r²SCAN run on FeRh5Ir2 [I4/mmm] finished: closest Rh–Ir contact distance = 2.68 Å, closest Fe–Rh contact distance = 2.69 Å
r²SCAN run on Sc₂Pd₄GaSn [R-3m] finished: reflectance at 450 nm = 35 %, reflectance at 550 nm = 35 %, reflectance at 633 nm = 57 %, reflectance at 650 nm = 61 %